Calculated properties

Task: estimate the PET-OMAD-S (machine-learned potential) result for the neutral point defect Va_Nb (next to 12 Nb and 2 Ru) in RuNb4 (#2) (in the ruthenium-rich limit, using a cell of 35 atoms).
Answer: E_f 2.7 eV

Q: What does DFT (PBEsol) give for the neutral point defect Va_Ru in IrRuY4 (#15) (24-site supercell, all Δμ = 0 relative to the elemental phases)?
A: The E_f is 1.7 eV.

Q: What does HSE06 hybrid DFT give for the neutral point defect Va_P (site 1 of 4) in Ga6InP7 (#44) (28-site supercell, all Δμ = 0 relative to the elemental phases) (remark: doubtful: it includes the strain energy of another functional's geometry)?
A: The E_f is 3.9 eV.

Q: What does PET-OMat-S (machine-learned potential) give for a neutral Ag-on-Pt antisite in Mo6PtAg (Pm-3) (32-atom cell, from the pure elements)?
A: The E_f is 2.3 eV.

Q: What does mBEEF give for the neutral point defect Va_Sb in a sheet of InSbSe3 (20-site supercell, all Δμ = 0 relative to the elemental phases) (remark: doubtful: it includes the strain energy of another functional's geometry)?
A: The E_f is 2.0 eV.

Task: estimate the r²SCAN+SOC result for the neutral point defect Va_Ir in RhIrMoW (#47) (32-site supercell, all Δμ = 0 relative to the elemental phases).
Answer: E_f 4.1 eV

Q: What does SCAN+rVV10 give for the neutral point defect Va_Ag in AgCrY2C (#123) (30-site supercell, all Δμ = 0 relative to the elemental phases) (remark: doubtful: it includes the strain energy of another functional's geometry)?
A: The E_f is 1.8 eV.

Task: estimate the MS1 result for the neutral point defect Sr_i in Sc2Sr2BaO6 (#139) (33-site supercell, all Δμ = 0 relative to the elemental phases) (remark: doubtful: it includes the strain energy of another functional's geometry).
Answer: E_f 5.4 eV

Q: What does MACE-MPA-0 (machine-learned potential) give for the neutral point defect Va_Zr in ZrLa3O (#221) (40-site supercell, all Δμ = 0 relative to the elemental phases)?
A: The E_f is 0.6 eV.

Task: estimate the DFT (PBEsol) result for the neutral point defect Ga_Cr in GaCr2Ti2S8 (#44) (26-site supercell, all Δμ = 0 relative to the elemental phases).
Answer: E_f 0.6 eV

Task: estimate the LAK result for the neutral point defect Va_Au (next to 4 Al, 6 Au, 1 Mg and 3 Sc) in Al2Au4ScMg (#166) (32-site supercell, all Δμ = 0 relative to the elemental phases) (remark: doubtful: it includes the strain energy of another functional's geometry).
Answer: E_f 0.4 eV

Q: What does PET-OMat-S (machine-learned potential) give for a neutral Te vacancy (site 3 of 3) in W2Mo2S5Te3 (P3m1) (48-atom cell, from the pure elements) (remark: doubtful: it includes the strain energy of another functional's geometry)?
A: The E_f is 1.8 eV.